We ran HSE06 on Ca7AuV8O16 in C2/m and found that its calculated energy band gap is 1.69 eV.
We ran r2SCAN on the (001) surface of HoRh3As2 in C2/m and found that its surface energy γ is 1.57 J m-2.
When a (110) slab of AgAuZn$_2$ intermetallic in Fm$\bar{3}$m is calculated with r2SCAN, the surface energy γ is 0.95 J m-2.
We ran r2SCAN on a neutral O vacancy in ScNb2O6 in P21/c and found that its net magnetic moment of the vacancy supercell relative to the pristine supercell is -4.98 Bohr magnetons.
We ran r2SCAN on Ti$_3$Ga$_2$N (titanium gallium nitride) in P4$_1$32 and found that its G is 108 GPa and its elastic modulus is 268 GPa.
When ZrMoGe (zirconium molybdenum germanide) in Pnma is calculated with r2SCAN, the formation energy per atom is -0.65 eV atom⁻¹.
When Ca$_8$CdZnFe$_6$Si$_{16}$O$_{48}$ in C2 is calculated with r2SCAN+U, the volume per atom is 11.4 Å^3/atom.
We ran r2SCAN+rVV10 on SrMg$_5$Si$_2$ (strontium magnesium silicide) in Immm and found that its calculated energy band gap is 0.00 eV.